First-principles data

According to r2SCAN+rVV10, In2SnTe (Cmcm, orthorhombic) has a mean atomic volume of 28.8 Å³/atom.

According to r2SCAN+rVV10, stannite Ag2CdGeSe4 has an electron DOS mass of 0.06 m₀, a hole density-of-states effective mass of 1.42 m₀, a minimum energy separation to the next conduction band for states near the CBM of 2.14 eV, a minimum directional electron effective mass of 0.06 m₀, an effective electron mass mn* in the direction of largest mass of 0.10 m₀ and an energy separation between the CBM and the opposite-spin conduction band edge of 0.00 eV.